First-principles data

Task: estimate the PBEsol result for the band of the Si-O stretch of O bonded to Al and Si (mixed with the Al-O stretch of O bonded to Al and Si; one mode per cell) at the reacting site before the step Al-O-H* + HfCl4 → Al-O-HfCl3* + HCl (earlier: AlMe3 monomer binds at O-H and loses Me as CH4, then H2O replaces the grafted group's Me with OH, releasing CH4 (twice)) on OH-terminated α-cristobalite SiO2(101) with 4.9 single Si-OH groups per nm² (cell covering 1.6 square nanometres) (remark: such values missed their lab check in r2SCAN+rVV10).
Answer: harmonic frequency 1096 cm^-1

Q: What does r²SCAN+rVV10 give for the band of the symmetric B-Cl stretch of Cl bonded to B (mixed with the Si-B stretch of B bonded to two Cl and Si; motion of the slab's own bonds; the lower in wavenumber of 2 such; one mode per cell) at the reacting site after the step Si-H* + BCl3 → Si-BCl2* + HCl on Si(100)-(2×1), with one H on each dimer atom (1.2 nm² cell) (remark: the product may have lower forms; less sure, as it couples to atoms that were held)?
A: The harmonic frequency is 443 cm^-1.

Task: estimate the r²SCAN+rVV10 result for the band of the bend of OH bonded to two Hf (the 2nd highest in wavenumber of 4 such; one mode per cell) at the reacting site after the step O-H* + SiCl4 → O-SiCl3* + HCl on hydroxylated monoclinic HfO2(-111), with 2.3 terminal OH and 2.3 bridging OH per nm² (1.3 nm² cell) (remark: such values missed their lab check in r2SCAN+rVV10; the product may have lower forms).
Answer: harmonic frequency 990 cm^-1 and harmonic frequency with H replaced by D 721 cm^-1

Task: estimate the rev-vdW-DF2 result for the band of the O-H stretch of weakly hydrogen-bonded OH bonded to Al (one mode per cell) at the reacting site after the step O-H* + HfCl4 → O-HfCl3* + HCl on amorphous Al2O3 slab bearing 7.2 OH per square nanometer of surface (cell covering 1.1 square nanometres) (remark: such values missed their lab check in r2SCAN+rVV10; one small patch, and a learned potential made the glass; other bonds also changed, which the equation doesn't show; the product may have lower forms).
Answer: harmonic frequency 3672 cm^-1